{"formula": "zinc-blende-type ZnO alloyed with Li and Al at cation fractions of 4.17% and 4.17%, respectively", "case": "fully relaxed Zn44Li2Al2O48 supercell, one special quasi-random structure", "xc": "r²SCAN+rVV10", "effective coordination number (ECN) of Zn": 4.0, "d_mean(Zn), bond length [angstrom]": 1.963, "effective coordination number (ECN) of Al": 4.0, "d_mean(Al), bond length [angstrom]": 1.782, "effective coordination number (ECN) of Li": 3.9, "d_mean(Li), bond length [angstrom]": 1.950}
{"formula": "a (110) superlattice of rock-salt MgO and ZnO", "case": "2 and 2 cation planes in turn, stress-free, space group Pmmn", "xc": "r²SCAN+rVV10", "remark": "not checked against measurements", "ECN of Zn": 6, "max. Zn displacement from ideal site [angstrom]": 0.01, "max. O displacement from ideal site [angstrom]": 0.04}